{"formula": "alpha-quartz silicon dioxide", "case": "Mg dopant on a Si site neighboring a F dopant on an O site (Mg_Si–F_O), charge 0, spin 1/2, about C1 symmetry, nucleus: O with 2 Si at 1.60 to 1.62 Å, 2.56 Å from the atom with the most spin", "xc": "PBEsol on HSE06 geometries", "remark": "HSE06, which gave the structure, may spread the hole too far", "isotropic ¹⁷O hyperfine constant A_iso [MHz]": -4.06, "anisotropic ¹⁷O hyperfine coupling constant b (A∥ = a + 2b) [MHz]": -8.28, "¹⁷O quadrupole coupling constant [MHz]": -4.60, "spin-up minus spin-down electron count in the atom's Voronoi cell [electrons]": 0.049}
{"formula": "monoclinic hafnium dioxide", "sg": "P21/c", "case": "Co dopant on a Hf site (Co_Hf), charge +1, spin 1, about C1 symmetry, nucleus: O with 1 Co at 1.83 Å and 2 Hf at 2.11 to 2.16 Å, 1.83 Å from the atom with the most spin", "xc": "PBEsol on HSE06 geometries", "remark": "a lower, rearranged state exists; the ground state is unsure; another electronic state than HSE06's", "isotropic ¹⁷O hyperfine constant A_iso [MHz]": -3.93, "anisotropic ¹⁷O hyperfine coupling constant b (A∥ = a + 2b) [MHz]": -11.5, "¹⁷O quadrupole coupling constant [MHz]": -5.48, "spin-up minus spin-down electron count in the atom's Voronoi cell [electrons]": 0.130}
{"formula": "InGaZnO4", "sg": "P2/m", "case": "Si on Ga's site next to Zn on Ga's site, Ga and Zn ordered in rows, charge +1, spin 1/2, about C1 symmetry, nucleus: O with 1 Ga at 1.94 Å and 2 Zn at 2.06 to 2.15 Å, with the most spin", "xc": "DD-PBE0 on HSE06 geometries", "isotropic ¹⁷O hyperfine constant A_iso [MHz]": -52.0, "anisotropic ¹⁷O hyperfine coupling constant b (A∥ = a + 2b) [MHz]": -121, "¹⁷O quadrupole coupling constant [MHz]": -12.3, "spin-up minus spin-down electron count in the atom's Voronoi cell [electrons]": 0.793}
{"formula": "rutile stannic oxide", "sg": "P42/mnm", "case": "Sn vacancy neighboring a F dopant on an O site (V_Sn–F_O), charge -2, spin 1/2, about C1 symmetry, nucleus: O with 3 Sn at 2.07 to 2.08 Å, 2.63 Å from the atom with the most spin", "xc": "DD-PBE0 on HSE06 geometries", "isotropic ¹⁷O hyperfine constant A_iso [MHz]": -12.7, "anisotropic ¹⁷O hyperfine coupling constant b (A∥ = a + 2b) [MHz]": -11.5, "¹⁷O quadrupole coupling constant [MHz]": 5.82, "spin-up minus spin-down electron count in the atom's Voronoi cell [electrons]": 0.061}
{"formula": "baddeleyite (zirconium oxide)", "case": "Cl dopant on an O site (Cl_O), charge +2, spin 1/2, on the O site with 3 Zr at a mean 2.09 Å, about C1 symmetry, nucleus: O with 3 Zr at 2.15 to 2.33 Å and 1 Cl at 2.40 Å, with the most spin", "xc": "HSE06", "remark": "this charge is never the stable one", "isotropic ¹⁷O hyperfine constant A_iso [MHz]": -47.2, "anisotropic ¹⁷O hyperfine coupling constant b (A∥ = a + 2b) [MHz]": -114, "¹⁷O quadrupole coupling constant [MHz]": -12.4, "η_Q": 0.15, "spin-up minus spin-down electron count in the atom's Voronoi cell [electrons]": 0.732, "site-projected net spin of s character (PAW sphere) [electrons]": 0.011}
{"formula": "alpha-aluminium oxide", "sg": "R-3c", "case": "Sb dopant on an Al site (Sb_Al), charge -1, spin 1/2, about C3 symmetry, nucleus: O with 3 Al at 1.80 to 1.90 Å, 2.61 Å from the atom with the most spin, mean of 3 alike", "xc": "r2SCAN on HSE06 geometries", "remark": "in a test radical the isotropic part was over 25% off the all-electron value", "isotropic ¹⁷O hyperfine constant A_iso [MHz]": -51.1, "anisotropic ¹⁷O hyperfine coupling constant b (A∥ = a + 2b) [MHz]": -7.56}
{"formula": "bixbyite indium sesquioxide", "case": "Zn dopant on an In site (Zn_In), charge 0, spin 1/2, on the In site with 6 O at a mean 2.19 Å, about C2 symmetry, nucleus: O with 4 In at 2.18 to 2.26 Å, 2.92 Å from the atom with the most spin, mean of 2 alike", "xc": "r2SCAN on HSE06 geometries", "remark": "a lower, rearranged state exists; in a test radical the isotropic part was over 25% off the all-electron value", "isotropic ¹⁷O hyperfine constant A_iso [MHz]": -2.71, "anisotropic ¹⁷O hyperfine coupling constant b (A∥ = a + 2b) [MHz]": -5.42}
{"formula": "hafnium zirconate", "sg": "Pc", "case": "Ge dopant on a Hf site (Ge_Hf), polar orthorhombic phase, Hf and Zr in alternate (001) planes, charge +1, spin 1/2, about C1 symmetry, nucleus: O with 1 Ge at 1.98 Å, 1 Hf at 2.09 Å and 1 Zr at 2.24 Å, 2.32 Å from the atom with the most spin", "xc": "r2SCAN on HSE06 geometries", "remark": "in a test radical the isotropic part was over 25% off the all-electron value", "isotropic ¹⁷O hyperfine constant A_iso [MHz]": -54.1, "anisotropic ¹⁷O hyperfine coupling constant b (A∥ = a + 2b) [MHz]": -45.7}
{"formula": "sinoite (disilicon dinitride oxide)", "case": "H interstitial neighboring an O-on-N antisite defect (H_i–O_N), charge -1, spin 1/2, about C1 symmetry, nucleus: O with 2 Si at 1.63 Å, part of the defect, 3.88 Å from the atom with the most spin", "xc": "DD-PBE0 on HSE06 geometries", "remark": "this charge is never the stable one", "isotropic ¹⁷O hyperfine constant A_iso [MHz]": -2.51, "anisotropic ¹⁷O hyperfine coupling constant b (A∥ = a + 2b) [MHz]": -0.36, "¹⁷O quadrupole coupling constant [MHz]": -5.28, "spin-up minus spin-down electron count in the atom's Voronoi cell [electrons]": 0.002}